Computed values

Within r2SCAN on HSE06 geometries, the Ti_Al–Y_Al pair in wurtzite aluminum nitride in P63mc, No. 186 (charge -1, spin 1, about Cs symmetry, nucleus: Al with 4 N at 1.81 to 1.92 Å, 3.32 Å from the atom with the most spin, mean of 2 alike) (remark: the isotropic part lacks core polarization) is found to have a ²⁷Al isotropic hyperfine coupling constant of 10.1 MHz and a ²⁷Al dipolar hyperfine coupling b (A_∥ = a_iso + 2b) of 0.65 MHz.